Computed values

TlHg2CsTe4 [I222, #23] was studied in TM, where its harmonic average of the effective mass of holes over crystal directions equals 0.569 m_0.
Within SCAN, ZnHgO2 [R-3m, #166] (-2.4% biaxial strain parallel to (10-10), zero out-of-plane strain) (remark: doubtful) is found to have a harmonic average of the effective mass of holes over crystal directions of 1.204 m_0.